r²SCAN run on monoclinic Sr3Al2N4 (C2/c, No. 15) finished: C44 = 71.5 GPa, C55 = 58.8 GPa, C66 = 64.0 GPa, C15 = -27.3 GPa, C25 = 13.9 GPa, C35 = 12.0 GPa
r2SCAN+rVV10 run on tetragonal BaGaSbF (P4/nmm, No. 129), Sb-121 Moessbauer spectrometry finished: Sb Mössbauer shift δ (w.r.t. InSb) = 0.12 mm/s, quadrupole coupling eQV_zz at the Sb site = 6.84 mm/s, principal EFG component Vzz at the Sb site = -15.6 ×10²¹ V/m², EFG asymmetry (Sb) = 0.00
r²SCAN run on tetragonal Ta2GaSb3 (P-4m2, No. 115) finished: C11 = 207 GPa, C12 = 90.8 GPa, C13 = 65.5 GPa, C33 = 297 GPa, C44 = 79.8 GPa, C66 = 105 GPa
r²SCAN run on Ag2AuZn8 (C2/m) finished: plasma frequency ωp = 6.22 eV, Fermi-surface rms average of vF = 9.73 ×10⁵ m/s, electrical resistivity times electron MFP = 13.2 ×10⁻¹⁶ Ω m², min. plasma freq. = 5.30 eV, maximum plasma frequency = 6.67 eV, best-axis ρλ = 11.7 ×10⁻¹⁶ Ω m²
r²SCAN run on monoclinic Ni4Pt3Zn (C2, No. 5) finished: average atomic basin volume of nickel from Bader analysis = 10.5 Å³, average atomic basin volume of platinum from Bader analysis = 16.9 Å³, average atomic basin volume of zinc from Bader analysis = 10.1 Å³
r²SCAN run on tetragonal Sc2MgTiO (P4/mmm, No. 123) finished: reflectance dip wavelength = 550 nm, reflectivity at the bottom of the spectral dip = 44 %
r2SCAN+rVV10 run on orthorhombic FrLa2AgS4 (Cmcm, No. 63) finished: effective mass of electrons = 0.91 mₑ
r²SCAN run on tetragonal La5InSn2 (I4/mcm, No. 140) finished: average net Bader charge per La atom = 1.08 e, average net Bader charge per In atom = -1.52 e, average net Bader charge per Sn atom = -1.93 e